{"compound": "Cu2ZnBr4", "space_group": "P-42m", "method": "PET-OMAD-S (machine-learned potential)", "heat of formation [eV atom⁻¹]": -0.61}
{"compound": "MgZrO3", "space_group": "R-3c", "method": "rigid-ion Morse (force field)", "average volume per atom [A^3/atom]": 12.1}
{"compound": "NiLi", "space_group": "Pm-3m", "method": "PBEsol", "remark": "without LO-TO splitting", "ω_max(Γ) [cm^-1]": 452}
{"compound": "stannite Ag2CdGeSe4", "space_group": "I-42m", "method": "PET-MAD-S 1.6 (machine-learned potential)", "arithmetic mean of the Voigt and Reuss shear moduli [GPa]": 13.79, "VRH-averaged elastic modulus E [GPa]": 37.82, "elastic tensor component C11 [GPa]": 59.59, "elastic tensor component C12 [GPa]": 43.69, "elastic tensor component C13 [GPa]": 43.26, "elastic tensor component C33 [GPa]": 61.89}
{"compound": "MgZnRh2N2", "space_group": "P4/mmm", "method": "PET-OMAD-S (machine-learned potential)", "bulk modulus K [GPa]": 178}
{"compound": "Sr2Mn2OS2F2", "space_group": "I4/mmm", "method": "PBEsol", "remark": "doubtful: the gap is so narrow that the bands may be crossed or inverted", "calculated bandgap [eV]": 0.12}
{"compound": "LaZnIn2", "space_group": "P4/mmm", "method": "PET-OMat-S (machine-learned potential)", "average volume per atom [A^3/atom]": 25.9}
{"compound": "Ti4AgAl3", "space_group": "I4/mmm", "method": "PBEsol", "electron-phonon resistivity at 300 K [μΩ·cm]": 26.8}
{"compound": "Sc2MnAgC", "space_group": "P4/mmm", "system": "+1.5% uniaxial deformation along [001], cell otherwise fixed", "method": "r2SCAN+rVV10", "density of electronic states g(E) within roughly 0.4 eV on either side of the Fermi level [states/eV per atom]": 0.484, "highest spin moment of any atom [μ_B]": 3.175}
{"compound": "MgZnSe2", "space_group": "P-4m2", "system": "+2.25% biaxial strain in the (001) plane", "method": "r2SCAN", "out-of-plane strain normal to (001) [%]": -2.801}
{"compound": "NaLiGa2Se4", "space_group": "I-4", "method": "r2SCAN", "unit cell dimension a [angstrom]": 6.267, "cell parameter along the c axis [angstrom]": 10.26, "crystallographic density D_x [g/cc]": 3.998, "mean nearest-neighbor separation [angstrom]": 2.487}
{"compound": "Rb2CdF4", "space_group": "I4/mmm", "system": "+1.6% biaxial strain in the (001) plane", "method": "r2SCAN+D3(BJ)-ATM", "wavenumber of the lowest-lying optical phonon at the Brillouin zone centre (negative if imaginary) [cm^-1]": 51.94, "one-third of the trace of the high-frequency dielectric tensor": 2.147, "static refractive index n(0) averaged over directions": 1.465, "Δn (n_e − n_o)": -0.001}